DFT results

According to r²SCAN, a (010) slab of Au₂Ag₃ intermetallic in No. 71 (6.1 Å slab) has a surface energy γ of 1.06 J/m^2.
At the GGA-PBEsol level, the (110) surface of ScAuAg in I4mm (5.0 Å film) shows a surface energy γ of 1.25 J/m^2.
At the HSE level, a (100) slab of In₂AlPSb₂ in No. 119 (4.4 Å slab) shows a surface energy γ of 0.44 J/m^2.
According to GGA-PBEsol, a (112̄0) slab of magnesium titanium nitride (MgTiN₂) in No. 166 (4.5 Å slab) has a surface energy γ of 2.96 J/m^2.
According to PET-OMAD-S (machine-learned potential), a (010) slab of YScIr intermetallic in No. 62 (12.7 Å slab) has a surface energy γ of 1.22 J/m^2.
According to WC, a (100) slab of cesium silver fluoride (Cs₃AgF₄) in No. 71 (6.0 Å slab) (remark: doubtful: it includes the strain energy of another functional's geometry) has a surface energy γ of 0.40 J/m^2.
At the r2SCAN+rVV10 level, the (100) surface of CoAu2Zn5 in I4/mmm (5.9 Å film) (remark: doubtful: it includes the strain energy of another functional's geometry) shows a surface energy γ of 1.49 J/m^2.
At the r2SCAN+SOC level, a (112̄0) slab of Zr₃TaC₂N₂ in No. 166 (8.0 Å slab) (remark: doubtful: it includes the strain energy of another functional's geometry) shows a surface energy γ of 3.14 J/m^2.